Simulation summary

Task: estimate the r2SCAN with hybrid band edges result for amorphous SiO$_2$/InGaSb$_2$ (remark: a learned potential made the glass; this method failed its lab check).
Answer: conduction band discontinuity (SiO$_2$ minus InGaSb$_2$) 4.478 eV and valence band discontinuity (barrier for holes from InGaSb$_2$ into SiO$_2$) 5.232 eV

Q: What does r2SCAN+rVV10 give for body-centered tetragonal In(001)/tetragonal CuBSe$_2$(103) (remark: this method failed a lab check: work of separation)?
A: The work of separation (WoS) is 0.68 J/m^2.

Task: estimate the r2SCAN with hybrid band edges result for amorphous La$_{0.6}$Sc$_{0.4}$O$_{1.5}$/AlGaAs$_2$ (remark: a learned potential made the glass; this method failed its lab check).
Answer: conduction band discontinuity (La$_{0.6}$Sc$_{0.4}$O$_{1.5}$ minus AlGaAs$_2$) 1.261 eV and valence band discontinuity (barrier for holes from AlGaAs$_2$ into La$_{0.6}$Sc$_{0.4}$O$_{1.5}$) 2.376 eV

Task: estimate the a dielectric-dependent hybrid + SOC result for the PbSn$_x$Ti$_{1-x}$O$_3$ (x = 0.25)/K$_x$Na$_{1-x}$SbO$_3$ (x = 0.5) interface, coherently strained to (001)-oriented K$_{0.5}$Na$_{0.5}$SbO$_3$ (remark: this method failed a lab check: barrier for electrons).
Answer: conduction-band edge of K$_{0.5}$Na$_{0.5}$SbO$_3$ above that of PbSn$_{0.25}$Ti$_{0.75}$O$_3$ -1.687 eV

Q: What does r2SCAN give for crystalline Hf$_3$Ti deposited on amorphous HfSiO$_4$, with 4.5 interfacial O atoms per nm² (remark: a learned potential made the glass; this method failed its lab check)?
A: The effective workfunction Φ$_{eff}$ is 3.651 eV.

Task: estimate the r2SCAN+rVV10 with HSE06 band edges result for a cubic GaSb(110)/rock-salt MgO(100) junction.
Answer: valence-band edge of GaSb above that of MgO 1.84 eV and conduction-band edge of GaSb above that of MgO -4.23 eV

Q: What does r2SCAN give for TiAl2 on O-terminated diamond(110)?
A: The interfacial energy γ is -3.20 J/m^2.

Task: estimate the r2SCAN+rVV10 with HSE06 band edges result for the Ru(0001)/Al$_2$O$_3$(01$\bar{1}$2) (corundum type) interface.
Answer: n-type Schottky barrier 4.19 eV

Q: What does HSE06 + SOC give for the GaN/In$_{0.125}$Al$_{0.4375}$Ga$_{0.4375}$N interface, coherently strained to (0001)-oriented GaN?
A: The conduction-band edge of In$_{0.125}$Al$_{0.4375}$Ga$_{0.4375}$N above that of GaN is 0.113 eV, the theoretical bandgap of GaN is 3.223 eV and the theoretical bandgap of In$_{0.125}$Al$_{0.4375}$Ga$_{0.4375}$N is 3.548 eV.

Task: estimate the r2SCAN+rVV10 with HSE06 band edges result for rhombohedral NaErS$_2$(10$\bar{1}$4) with a bcc W(110) overlayer (remark: this method failed a lab check: a barrier's change between two metals on one substrate; 4f levels left out).
Answer: n-type Schottky barrier 0.56 eV and p-type Schottky barrier 2.58 eV

Task: estimate the r2SCAN+rVV10 result for orthorhombic Sb$_2$Se$_3$(100)/orthorhombic Sr$_3$As$_4$(110).
Answer: work of separation (WoS) 0.57 J/m^2, minimum interfacial distance 2.63 Å and interface dipole 0.71 eV

Task: estimate the r2SCAN with hybrid band edges result for amorphous Hf$_{0.9}$Ca$_{0.1}$O$_{1.16}$N$_{0.5}$/4H-SiC (remark: a learned potential made the glass).
Answer: valence band discontinuity (barrier for holes from 4H-SiC into Hf$_{0.9}$Ca$_{0.1}$O$_{1.16}$N$_{0.5}$) 1.158 eV